Computed values

compound & space group & system & functional & remark & result \\
\hline
Sr2CaHf3O9 & P4/mmm & P = 4.5 GPa & LDA & doubtful & harmonic mean of the directional hole effective masses 1.206 m₀ \\
Ba2LiScO4 & P4/mmm & under biaxial strain of -1% in the (001) plane & RPBE & - & harmonic mean of the directional hole effective masses 0.946 m₀ \\
CaSrSn2O6 & P4/mmm & P = 8 GPa & PBEsol & doubtful & harmonic mean of the directional hole effective masses 0.961 m₀ \\
InCrBr3 & P21/c & - & PBEsol & doubtful: the gap is so narrow that the bands may be inverted & harmonic mean of the directional hole effective masses 1.257 m₀ \\
rhombohedral Al4C3 & - & +2.4% strain applied along the [1-100] axis & revPBE+D3(BJ) & - & harmonic mean of the directional hole effective masses 0.715 m₀ \\
HfTi3O8 & P2 & under biaxial strain of +3% in the (001) plane & GLLB-SC & - & harmonic mean of the directional hole effective masses 1.861 m₀ \\
MgHgZn2Te4 & P-4m2 & -2.25% uniaxial strain along [100], other dimensions held & r2SCAN & - & harmonic mean of the directional hole effective masses 0.247 m₀; E_strained − E_unstrained 3.756 meV/atom; axial stress under uniaxial loading (tensile positive) -1.726 GPa \\
Sr2HfTiO6 & I4/m & - & PBEsol & doubtful & harmonic mean of the directional hole effective masses 1.843 m₀ \\